Calculations on 2H-SnS2 (space group P-3m1) (+1.6% biaxial strain in the (10-10) plane) with r2SCANh yield a calculated band gap of 2.39 eV. As measured, SnS2 (P-3m1) has a band gap of 2.28 eV (single crystal, p-type, halogen-free vapor transport, 5% excess sulfur).
Calculations on Nb4CuGaC2 (space group P-6m2) with HSE12 yield a calculated band gap of 0.00 eV.
Calculations on ordered Mg0.75Zn0.25O (space group C2/m) with mBJ yield a calculated band gap of 5.19 eV.
With HSE06, we obtain for Ga2GeSe (space group I-42d) (pressure: 4 GPa) a calculated band gap of 1.50 eV.
With HSEsol, we obtain for Ti2Cu3 (space group C2/m) (keeping the Ti2Pd3 lattice) a calculated band gap of 0.00 eV.
With rev-vdW-DF2, we obtain for Zn2HfSnO6 (space group R3) a calculated band gap of 2.52 eV.
With LDA, we obtain for ZnSnBi2 (space group I-42d) (uniaxially strained by +1.5% along [001], zero transverse strain) a calculated band gap of 0.00 eV.
With r²SCAN, we obtain for Hf2Mo (space group Cmcm) a calculated band gap of 0.00 eV.